Simulation summary

monoclinic Ba2In2SnBi4 (#12) | r2SCAN+rVV10 | bare Drude plasma energy: 3.55 eV | unscreened plasma energy (minimum over polarisation directions): 1.98 eV | lowest volume plasmon energy E_p: 10.79 eV | solar absorptance of an opaque sample: 45 % | daylight transmittance of a 10 nm film: 19 % | width of the hyperbolic region: 0.09 eV